RuIr8 (110) [I4/mmm, No. 139], thickness t = 5.7 Å; HISS; calculated bandgap 0.0 eV
InGaSe3 [P21/m, No. 11], atomically thin sheet, 3-layer stack; HSE06+D3(BJ); calculated bandgap 1.9 eV